A 2D sheet of ordered W$_{0.5}$Mo$_{0.5}$Te$_2$ (space group Pmn2$_1$) (number of layers: 1) was studied in PBE+D3(BJ) (remark: doubtful: the result may have an error that comes from the set-up or the analysis), where its work function equals 4.42 eV. the TiSiGe (001) surface (space group P2/c) (9.0-Å-thick slab) was studied in PBEsol, where its work function equals 4.74 eV. Within PBEsol, the ordered Hf$_{0.5}$Ti$_{0.5}$Si (100) surface (space group Pmn2$_1$) (3.7-Å-thick slab) is found to have a work function of 4.21 eV. The (10-10) surface of CoNi2Al3 (space group P-3m1) (10.5 Å film) was studied in r2SCAN+rVV10, where its work function equals 4.52 eV. the L11 CoPt (11-20) surface (space group R-3m) (6.7-Å-thick slab) was studied in LDA, where its work function equals 4.92 eV. Within PBE, the TaTi (110) surface (space group Pm-3m) (6.9-Å-thick slab) is found to have a work function of 4.69 eV. Within PW91, the PtPdSi (100) surface (space group I-4m2) (4.1-Å-thick slab) is found to have a work function of 5.12 eV. Within PBE, the (010) surface of FeCoB (space group Ima2) (5.0 Å film) is found to have a work function of 3.37 eV.